Computed values

Crystal	Space group	Case	Method	Remark	Result
ordered NiIr₂Ga₀.₅Al₀.₅	P4/mmm	-	GGA-PBEsol	-	heat of formation -0.25 eV per atom
RhCu₅Ir₃	Imm2	-	GGA-PBEsol	-	volumetric mass density 14.45 g/cm^3; average distance from each atom to its closest neighbor 2.552 Å; a-axis length 3.730 Å; length of lattice vector b 7.785 Å; c 7.895 Å; average nearest-neighbor distance at the 12-coordinate Cu site 2.620 Å
Hf₃Rh₂PtAl₃	P6̄2m	-	r²SCAN	-	D(E) averaged from about 0.2 eV below to about 0.2 eV above EF 0.441 states/eV per atom
CaUSi4	Pmma	-	EV93	not the ground state	D(E) averaged from about 0.4 eV below to about 0.4 eV above EF 1.028 states/eV per atom; near-EF spin polarization 37.48 %; highest spin magnetic moment among all atomic sites 1.729 Bohr magnetons
TaCu₂	Fd3̄m	+1.6% biaxial strain in the (110) plane	MACE-MPA-0 (machine-learned potential)	-	volume per atom 13.9 Å³ per atom
vanadium(IV) sulfide	R3m	at 0.5 GPa	r²SCAN+D3(BJ)	-	D(E) averaged from about 0.2 eV below to about 0.2 eV above EF 0.250 states/eV per atom; average electron speed at the Fermi level 1.506 10⁵ m/s; near-EF spin polarization -71.17 %; highest spin magnetic moment among all atomic sites 1.000 Bohr magnetons
C₅H₄N₂O₃S₂	P1̄	at 4 GPa	r²SCAN+D3(BJ)	doubtful: the cell isn't fully relaxed	harmonic mean of the directional hole effective masses 1.466 m0
CuFePb	P4/nmm	-	r²SCAN	-	elastic stiffness c13 56.29 GPa; elastic stiffness c33 110.0 GPa; elastic stiffness c44 41.75 GPa; highest spin magnetic moment among all atomic sites 2.968 Bohr magnetons; orbital magnetic moment of the most magnetic element 0.052 Bohr magnetons; ν_VRH 0.330
Mn₆ZnSn	P6̄m2	-	r²SCAN	not the ground state	D(E) averaged from about 0.2 eV below to about 0.2 eV above EF 0.929 states/eV per atom; near-EF spin polarization 5.28 %; highest spin magnetic moment among all atomic sites 2.600 Bohr magnetons
Ti₂Zr₂O	P4/mmm	on the lattice of Hf2Zr2O	r²SCAN	-	elastic stiffness c33 112.2 GPa; elastic stiffness c44 74.92 GPa; ν_VRH 0.238; polycrystalline longitudinal elastic wave velocity vl 5.743 km/s; transverse wave speed cT in a polycrystalline solid 3.369 km/s; elastic Debye temperature θD 420.8 K
Ca₂MgCo₂	Immm	on the lattice of Ca2MgRh2	GGA-PBEsol	-	polycrystalline longitudinal elastic wave velocity vl 4.546 km/s; transverse wave speed cT in a polycrystalline solid 2.667 km/s; elastic Debye temperature θD 320.1 K
Ta₂FeIr₃	Cmmm	on the lattice of V2FeIr3	GGA-PBEsol	-	elastic Debye temperature θD 459.8 K